DFT results

r2SCAN-D4//ωB97X-D3(BJ) run on gaseous Ru(CO)(PH3), name: carbonyl(phosphine)ruthenium (remark: not checked against measurements) finished: anion vertical detachment energy = 1.24 eV
HISS run on oxygen vacancy in amorphous In–Zn–O (In:Zn = 1:5), 150-atom model no. 1, EF = E_CBM, chemical potential from ½O2 (remark: a learned potential made the glass; not checked against measurements) finished: formation energy at the most stable site in charge state 0 = 2.49 eV
PBE0-D3(BJ)//ωB97X-D3(BJ) run on gas-phase dissociation PtMe2(cod) → PtMe2 + cod, cod: 1,5-cyclooctadiene (remark: not checked against measurements) finished: 0 K bond dissociation energy = 2.58 eV
r2SCAN+rVV10 run on free-standing (101) slab of polar orthorhombic (Pca21) Hf0.5Zr0.5O2 with 8 cation layers, polar axis c, Hf and Zr in alternate planes, with 1 × (O²⁻ added on the positive face and O²⁻ taken off on the negative face) per 37 Å² cell (remark: not checked against measurements; it may have no barrier to the lower form; only metastable) finished: layer-resolved ECoN, cation layer 1 from the positive (P+) polar surface = 5.2, layer-resolved ECoN, cation layer 2 from the positive (P+) polar surface = 6.5, layer-resolved ECoN, cation layer 3 from the positive (P+) polar surface = 6.9, layer-resolved ECoN, cation layer 4 from the positive (P+) polar surface = 6.8, layer-resolved ECoN, cation layer 5 from the positive (P+) polar surface = 6.5, layer-resolved ECoN, cation layer 6 from the positive (P+) polar surface = 6.4
DFT (PBEsol) run on amorphous SiO2 slab bearing 4.1 OH per square nanometer of surface, band of the O-H stretch of hydrogen-bonded OH bonded to Si (one mode per cell) at the reacting site after the step O-H* + O-SiMe2(NMe2)* → (O)2SiMe2* + HNMe2 (earlier: SiMe2(NMe2)2 binds at O-H and loses NMe2 as HNMe2), cell area 1.5 nm² (remark: one small patch, and a learned potential made the glass; the product may have lower forms) finished: bond length averaged over the stretching bonds = 0.992 Å
hybrid DFT (HSE06) run on H interstitial in low-density amorphous InGaZnO4 (5.24 g/cm³), independent structural model 1 with 168 atoms (remark: a learned potential made the glass; the activation energy is too high, to judge by measurements) finished: percolation barrier for migration, referenced to the deepest site, charge +1 = 1.21 eV
DFT (r2SCAN) run on titanium diboride in #191, interstitial tungsten (W_i) diffusion (remark: not checked against measurements) finished: migration energy in the (001) plane = 1.67 eV, upper bound on the 3D migration barrier = 2.43 eV, energy cost of the true interstitial over the most stable form, where it replaces a host atom on its site = 0.98 eV, activation energy for migration as a true interstitial, with no stop on a host atom's site = 0.69 eV
RPBE//rev-vdW-DF2 run on RhCl(PF3)(a) → RhCl(a) + PF3(a) on the rhodium (111) surface finished: barrier height from the adsorbed reactant to the transition state = 0.53 eV
r2SCAN+rVV10//rev-vdW-DF2 run on SiHCl2* ⟶ SiCl2* + H* at the Si-terminated (011) facet of RhSi (MnP structure type, lattice constants b < a < c) (remark: the same calculation in rev-vdW-DF2 missed its lab check) finished: barrier height from the adsorbed reactant to the transition state = 0.39 eV
DFT (PBEsol) run on otherwise H-covered Si(001)-2×1, with its top layer of Ge, band of the symmetric Ge-B stretch of BH2 bonded to two Ge (one mode per cell) at the reacting site after the step B2H6(g) → BH3* + BH3(g) (at the two atoms of one dimer (bare Ge and bare Ge)), cell area 2.4 nm² (remark: not checked against measurements; the product may have lower forms) finished: infrared band strength per cell for out-of-plane polarisation = 1.1 km/mol
optB88-vdW//r2SCAN+rVV10 run on amorphous TiO2 surface bearing 4.1 OH groups per nm², reaction O-H* + Ru(tmm)(CO)3 → O-Ru(CO)3(tmm·H)* (Ru(tmm)(CO)3 = tricarbonyl(trimethylenemethane)ruthenium) at a full inhibitor layer of bis(dimethylamino)dimethylsilane (bound by SiMe2(NMe2)2 + H* → SiC4H12N* + C2H7N; 2.0 per nm²), 1.46 nm² supercell (remark: not checked against measurements; one patch of a glass that a learned potential made) finished: ΔEr for forming the adsorbed products from the non-interacting reactants = -0.50 eV
r2SCAN-D4/SMD//B3LYP-D4 run on Si–Si bond oxidation by H2O2 in the presence of NH3 in water (SiH(SiH3)2-SiH3 cluster model of Si), 3 more explicit waters, c(etchant) = 1 mol/L, etchant preassembled, oxidation in multiple steps (remark: this method missed its lab check; the change with temperature is unreliable) finished: log10 of the reaction rate per bond in 1/s from the Eyring equation at 80 °C with the preassociated etchant complex at 1 M = 3.7
CCSD(T)//ωB97X-D3(BJ) run on gaseous HNSi, name: iminosilylene (remark: more diffuse functions might bind the anion more; the ion is at best metastable) finished: adiabatic EA = -0.23 eV
LAK on r2SCAN geometries run on amorphous In-Ga-Zn-O (In:Ga:Zn = 3:1:2), Zn atom (neighbours O at 1.92, 1.93, 2.01 and 2.07 Å; nearest metal Ga at 3.07 Å; 2.28 Å from the defect) at interstitial H (charge +1; as a hydroxyl; nearest metals Zn at 2.3 Å, Ga at 2.4 Å, Zn at 2.7 Å, In at 2.8 Å and Ga at 2.9 Å) (remark: such values missed their lab check; a learned potential made the glass) finished: QCC C_Q for Zn-67 = -26.5 MHz, asymmetry parameter η of the electric field gradient tensor = 0.56
HSE06+rVV10 on r2SCAN+rVV10 geometries run on single Sb atom on freestanding monolayer 1H-WS2 with a V_W defect (remark: not checked against measurements; assumes that the spin changes freely; leaving the opening costs more) finished: Eb for penetration through the sheet, from the most stable site = 2.82 eV
rev-vdW-DF2 run on β-Si3N4(0001) covered with NH2 (6.0 nm⁻²) and NH (6.0 nm⁻²), band of the symmetric N-H stretch of hydrogen-bonded NH2 bonded to Si (one mode per cell) at the reacting site after the step N-H* + Hf(MeCp)2Me(OMe) → N-Hf(MeCp)2(OMe)* + CH4, cell area 1.5 nm² (remark: not checked against measurements; the product may have lower forms) finished: infrared band strength per cell for out-of-plane polarisation = 0.3 km/mol